With HSE06, we obtain for Ga on Sn's site next to Ga on Sn's site in rutile SnO2 (space group P42/mnm) (in its lowest form at each charge) (remark: the pair may not be bound; not checked against measurements) a change in formation energy at a hydrostatic volume change of -1.5% (charge -2, Fermi level at the valence band top) of -143 meV, a change in formation energy at a hydrostatic volume change of +1.5% (charge -2, Fermi level at the valence band top) of 127 meV, a change in formation energy at -2% biaxial strain in the (001) plane (charge -2, Fermi level at the valence band top) of -158 meV, a change in formation energy at +2% biaxial strain in the (001) plane (charge -2, Fermi level at the valence band top) of 65 meV, a change in formation energy at -1% strain under uniaxial stress along [100] (charge -2, Fermi level at the valence band top) of -7 meV and a change in formation energy at +1% strain under uniaxial stress along [100] (charge -2, Fermi level at the valence band top) of 16 meV.

Calculations on a pair made of scandium on the aluminum site and a nitrogen vacancy (Sc_Al–V_N) in wurtzite aluminium nitride (charge -2, spin 1/2, about C1 symmetry, nucleus: N with 4 Al at 1.86 to 1.97 Å, 3.53 Å from the atom with the most spin) with r²SCAN on HSE06 geometries yield a net spin on the atom (in its Voronoi cell) of 0.061 electrons.

With RPBE on r²SCAN+rVV10 geometries, we obtain for a shorted capacitor of polar (Pca21) Hf0.5Zr0.5O2 (111) between Ir(111) electrodes (6 cation planes thick, ordered alloy, fcc Ir strained to fit the film, abrupt single-domain model, polarization counted from cubic fluorite, with 1/2 O removed and 1/2 F added for each outermost cation at its top interface, polarized toward the top interface) (remark: the same calculation in HSE06 missed its lab check) an electron barrier (interface that the polarization points away from) of 1.85 eV, an electron barrier (interface that the polarization points toward) of 1.84 eV, a hole barrier (interface that the polarization points away from) of 2.25 eV and a hole barrier (interface that the polarization points toward) of 2.27 eV.

Calculations on a pair made of interstitial oxygen and a lanthanum vacancy (O_i–V_La) in tetragonal lanthanum disilicide (space group I41/amd) with LAK + defect scattering theory (remark: not checked against measurements; probably only metastable against splitting into two defects) yield a residual resistivity in the dilute limit (averaged over directions) of 25.2 μΩ cm per at.%.